| compound | symmetry | system | theory | remark | result |
|---|---|---|---|---|---|
| mercury thallium fluoride (HgTlF6) | No. 2 | sheet, layer count 1 | LDA | doubtful: the average over energy may be far from the value at the Fermi level itself, and can even change the other way | density of states within about 0.2 eV of the Fermi level 0.574 states/eV per atom |
| Mg2ScPd | Cmcm | Ti substituting for Sc, 1 in 6 | r²SCAN | - | density of states within about 0.4 eV of the Fermi level 0.660 states/eV per atom |
| ordered In0.25Ga0.75Se0.75S0.25 | No. 6 | sheet, layer count 1 | PBEsol+D3 | - | ionization potential 5.74 eV |
| Ag3AsO4 | P-43n | Fe substituting for As, 1 in 4 | r²SCAN | - | lattice constant a 6.113 Å; mean distance from the doped site to its 4 nearest neighbours 1.739 Å; change in volume per atom -1.277 % |
| TlHF2 | No. 12 | - | PBEsol | doubtful | hole mass (harmonic mean over directions) 3.092 m_e |
| intermetallic Mg3Pt3Al2 | No. 193 | neutral Mg antisite on the Pt site, 32-atom host supercell, chemical potentials taken from the elemental phases | PET-OMAD-S (machine-learned potential) | - | formation energy 1.91 eV |
| NiCuAl3 | P3m1 | - | optB88-vdW | - | density of states within about 0.4 eV of the Fermi level 0.204 states/eV per atom |
| barium tungsten oxide (Ba3W2O9) | No. 167 | Mg replacing W, on 1 of 4 sublattice sites | r²SCAN | - | net spin moment of the cell 4 μB; largest spin moment on one atom 0.769 μB |
| 1T-SiTe2 | - | - | r²SCAN+rVV10 | - | density of states within about 0.4 eV of the Fermi level 0.391 states/eV per atom |
| intermetallic MgHfRh4Zn2 | No. 123 | neutral Hf antisite on the Rh site, supercell size: 32 atoms | PBEsol | - | density of states within about 0.4 eV of the Fermi level 0.342 states/eV per atom |
| ordered TiFe2Al0.5Ga0.5 | No. 51 | Hf replacing Ti (14-fold site), 25% Hf doping | PBEsol | doubtful: it relaxed to a cell whose proportions differ from the given one's by over 8% | density of states within about 0.4 eV of the Fermi level 1.107 states/eV per atom; spin polarisation near the Fermi level -28.54 %; net spin moment of the cell 1.944 μB; largest spin moment on one atom 0.448 μB |
| copper indium chromium sulfide (CuInCrS4) | No. 74 | Ag replacing Cu, on 1 of 4 sublattice sites | HISS | - | density of states within about 0.4 eV of the Fermi level 0.165 states/eV per atom; spin polarisation near the Fermi level 45.18 %; net spin moment of the cell 8 μB; largest spin moment on one atom 2.981 μB |